Computed values

Formula  Case  Functional  Remark  ¹⁷O quadrupole coupling constant (C_Q) [MHz]  Asymmetry parameter of the nuclear quadrupole interaction
low-density amorphous structure of InGaZnO4 at 5.24 grams per cubic centimetre  O atom (bonded to 1 In and 2 Ga; 2.79 Å from the defect) at an O vacancy holding one H (charge -1; as H on metal; the missing O was bonded to 2 Ga and 1 Zn; nearest metals Ga at 1.8 Å, Zn at 2.0 Å, Ga at 2.8 Å, Zn at 3.1 Å and Zn at 3.6 Å)  r2SCAN  such values missed their lab check; a learned potential made the glass; it may ionize in a larger cell; metals trap two of the electrons, and in HSE06 such forms are almost never as stable as charge +1  5.10  0.36